Calculated properties

compound & symmetry & system & functional & maximum PF/τ at 300 K [×10¹⁰ W/(m K² s)] & maximum PF/τ at 600 K [×10¹⁰ W/(m K² s)] & maximum PF/τ at 900 K [×10¹⁰ W/(m K² s)] \\
\hline
monoclinic PtN$_2$S$_2$ & C2/m & free carriers (electrons) & r2SCAN + SOC & 76 & 120 & 130 \\